Calculated properties

Na2CoH5 (P4/mmm)
functional: r2SCAN
absolute value of eQV_zz/h at the cobalt nucleus: 163 MHz
highest ν$_{NQR}$(Co): 34.9 MHz

LiGa(SO$_4$)$_2$ (#12)
functional: r2SCAN
absolute value of eQV_zz/h at the gallium nucleus: 12.7 MHz
highest ν$_{NQR}$(Ga): 6.54 MHz
electric field gradient V$_{zz}$ at S: -3.12 ×10²¹ V/m²
S quadrupolar asymmetry parameter η$_Q$: 0.34
absolute value of eQV_zz/h at the sulfur nucleus: 5.24 MHz
highest ν$_{NQR}$(S): 2.67 MHz